Crystal & System & Functional & Remark & Isotropic ¹⁷O hyperfine coupling a [MHz] & Axial ¹⁷O hyperfine coupling b (A∥ = a + 2b) [MHz] & Quadrupole coupling eQVzz/h of ¹⁷O [MHz] & Field-gradient asymmetry η & Net spin on the atom (in its Voronoi cell) [electrons] & Net s spin on the atom (in its PAW sphere) [electrons] \\
\hline
α-quartz SiO2 & F–H complex (F_{O}–H_{i}), charge +1, spin 1/2, about C1 symmetry, nucleus: O with 2 Si at 1.61 to 1.62 Å, 2.32 Å from the atom with the most spin & HSE06 & this charge is never the stable one & -14.8 & -4.50 & -5.33 & 0.20 & 0.023 & 0.002 \\
baddeleyite-type HfO2 & La on the Hf site (La_{Hf}), charge +2, spin 3/2, about C1 symmetry, nucleus: O with 1 O at 2.09 Å and 4 Hf at 2.20 to 2.45 Å, 7.0 Å from the atom with the most spin & HSE06 & a lower, rearranged state exists & -25.0 & -24.6 & -7.26 & 0.05 & 0.454 & 0.012 \\